Calculated properties

- intermetallic HfTaIr<sub>6</sub> (Fm-3m): TM formation energy from the elements -0.75 eV per atom
- LaRuCoB<sub>2</sub> (lanthanum ruthenium cobalt boride) (I-4m2): r2SCAN meta-GGA formation energy from the elements -0.49 eV per atom
- LaRh4In6 (I-42m): r2SCAN meta-GGA formation energy from the elements -0.53 eV per atom
- Bi<sub>3</sub>CuGeSe<sub>7</sub> (P6<sub>3</sub>): DFT (PBEsol) formation energy from the elements -0.28 eV per atom
- YScO<sub>4</sub> (yttrium scandium oxide) (Cm): HSE06 hybrid DFT formation energy from the elements -3.03 eV per atom
- TlI<sub>3</sub> (thallium iodide) (Pnma): r2SCAN meta-GGA formation energy from the elements -0.58 eV per atom
- Pd5Se2 (C2/c): MACE-MPA-0 (machine-learned potential) formation energy from the elements -0.19 eV per atom
- Ta<sub>2</sub>VO<sub>6</sub> (tantalum vanadium oxide) (C2/m): DFT (PBEsol) formation energy from the elements -2.55 eV per atom
- intermetallic ScPtPdZn (I-4m2): r2SCAN meta-GGA formation energy from the elements -0.95 eV per atom
- Ag<sub>2</sub>GeSSe<sub>2</sub> (Cmc2<sub>1</sub>): vdW-DF3-opt2 (remark: doubtful: it includes the strain energy of another functional's geometry) formation energy from the elements -0.17 eV per atom
- Cs<sub>3</sub>KTa<sub>3</sub>BiO<sub>12</sub> (R-3m): r2SCAN meta-GGA formation energy from the elements -2.32 eV per atom
- V<sub>2</sub>MoSe<sub>6</sub> (vanadium molybdenum selenide) (C2/m), 2D form, 1 ML: PET-OMAD-S (machine-learned potential) (remark: doubtful: it includes the strain energy of another functional's geometry) formation energy from the elements -0.68 eV per atom
- MnSnS<sub>3</sub> (manganese tin sulfide) (P2<sub>1</sub>/m): r2SCAN+rVV10 (remark: doubtful: it includes the strain energy of another functional's geometry) formation energy from the elements -0.65 eV per atom
- intermetallic Fe<sub>3</sub>In (P6<sub>3</sub>/mmc): r2SCAN meta-GGA formation energy from the elements 0.09 eV per atom
- SrSnTeO<sub>6</sub> (P312): SCAN (remark: doubtful: it includes the strain energy of another functional's geometry) formation energy from the elements -2.03 eV per atom
- intermetallic MgLaAg (P-62m): LAK (remark: doubtful: it includes the strain energy of another functional's geometry) formation energy from the elements -0.21 eV per atom